Computed values

Crystal	Symmetry	System	Theory	Remark	Result
Ag₃Au₈	C2/m	+3% biaxial strain in the (001) plane	vdW-DF-cx	doubtful: the k-mesh, or the interpolation on it, may be too coarse	mean density of states in a window of roughly ±0.4 eV centred on E_F 0.258 states/eV per atom
Cu₃Mn₃Se₈	R3̄m	spins up-up-down	WC	-	net spin moment 0.2 μ_B/atom